First-principles data

Within PBEsol, the (100) surface of Hf2TaC3 (C2/m, No. 12) (6.8 Å thick film) (remark: doubtful: the k-mesh, or the interpolation on it, may be too coarse) is found to have a density of states within about 0.2 eV of the Fermi level of 0.242 states/eV per atom.